Calculated properties

Formula, Symmetry, Case, Functional, Remark, "E_a,eff for V_Ta-mediated diffusion along [001] at 300 °C (formation + migration) [eV]", "Q_eff ∥ c (300 °C, Si antisite-vacancy pair, formation + migration) [eV]", Effective activation energy for divacancy-mediated diffusion along the c axis at 300 °C (formation + migration) [eV], "Q_eff (Ta interstitial, ∥ c, 300 °C), formation plus migration [eV]"
Si2Ta, P6_222, 0.2 at.% excess Ta, RPBE + dilute-defect thermodynamics, the same calculation in r2SCAN missed its lab check on diffusion in compounds; a lower path may exist, 8.54, 13.18, 7.16, 5.57